Calculated properties

| compound | symmetry | system | functional | remark | result |
|---|---|---|---|---|---|
| ordered Sn0.1Si0.3Ge0.6 | Cm, no. 8 | shear strain of +2.25% between the [010] and [100] directions | WC | doubtful: the gap is so narrow that the bands may be crossed or inverted | calculated smallest direct gap 0.377 eV |
| Pd3Zn | Pm-3m | +0.75% biaxial strain in the (001) plane | WC | - | volume 14.3 Å³/atom |
| CaFeO4 | I41/a | - | DFT (PBEsol) | - | bulk modulus 86 GPa |
| D022 Al3Ta | - | - | SCAN | - | density of states within about 0.2 eV of the Fermi level 0.153 states/eV per atom; mean Fermi velocity 3.389 10⁵ m/s |
| Ca6Si2O | Fm-3m, no. 225 | - | PBEsol+D3(BJ) | doubtful: it includes the strain energy of another functional's geometry | formation energy -1.00 eV/atom |
| WPtSrO6 | P312, no. 149 | cell parameters taken from BaPtWO6 | DFT (PBEsol) | - | lowest optical phonon at the zone centre (negative if imaginary) 83.19 cm⁻¹; mean electronic relative permittivity 5.053; long-wavelength refractive index (mean over directions) 2.248; birefringence (extraordinary less ordinary index) -0.627 |
| Sr3W2O9 | R-3m | - | HSE06+BSE | - | binding energy of the lowest direct exciton 0.739 eV; energy of the lowest bright exciton 3.446 eV; refractive index at 589 nm with excitons 2.218 |
| RbInO2 | R-3m | - | WC | - | calculated smallest direct gap 2.322 eV |
| AgMgCl3 | P-31m, no. 162 | +2.4% biaxial strain in (11-20), no Poisson relaxation | TASK | - | calculated band gap 4.79 eV |
| ordered Ge0.625Si0.375 | R3m, no. 160 | uniaxial strain ε = +2.4% along [11-20] | optB86b-vdW | - | calculated band gap 0.32 eV |
| Ge2Si3C2 | R3m, no. 160 | under an applied pressure of 6 GPa | MACE-MPA-0 (machine-learned potential) | without LO-TO splitting | highest zone-center phonon frequency 714 cm-1 |
| B4N3P | Cm | -1% biaxial strain in the (001) plane | evGW0@r²SCAN | - | calculated smallest direct gap 2.151 eV |